Compound; Space group; Method; Result
cubic Co1 Ta3; #223; SCAN; density of electronic states g(E) within roughly 0.4 eV on either side of the Fermi level 0.692 states/eV per atom
MgGa2SnN4; Pmm2; PET-OMat-S (machine-learned potential); V/N 13.1 Å³ per atom